Calculated properties

## amorphous SiO2 with 1.4 free OH per nm², etch step (*O)3Si(OH) + HF(g) → (*O)2SiF(OH) + *OH (HF breaking the Si-O back bond, with a neighbouring group of the surface as the proton's relay), at the Si that starts bonded to O at 1.62, O at 1.64, O at 1.64 and O at 1.66 Å, whose 1.64 Å bond breaks, 1.45 nm² cell
rev-vdW-DF2//r2SCAN+rVV10 results
remark: r2SCAN+rVV10 missed its lab check on barriers; one patch of a glass that a learned potential made; one site of one small amorphous model; other bonds change too; the surface is metastable, as it has a lower form
barrier height ΔE‡ above the adsorbed pre-reaction complex: 1.63 eV
saddle-point energy relative to the separated-reactant asymptote: 1.04 eV
E<sub>a</sub>,rev: 1.89 eV